Computed values

Q: What does harmonic transition-state theory on optB88-vdW//rev-vdW-DF2 give for the reaction Ir(EtCp)(cod)* → Ir(cyclo[CCH2CH2CHCHCH2CH2CH])(EtCp)* + H* on Ir(211) precovered with 7.7 O per nm² (1.82 nm² cell, cod: 1,5-cyclooctadiene) (remark: the same calculation in rev-vdW-DF2 missed its lab check on clean surfaces' barriers; the barrier may be too high, as the path starts above the reactants' lowest state; any barrier to entering the layer is left out; may be too fast, as any rise to the separated fragments isn't counted)?
A: The log10 of the probability of reaction per impinging gas molecule at 300 °C, provided the layer does not block it is -1.0.